DFT results

crystal, space group, system, method, surface energy [J/m2]
cubic PdMn2Si, Fm-3m, (331) facet, r²SCAN, 1.3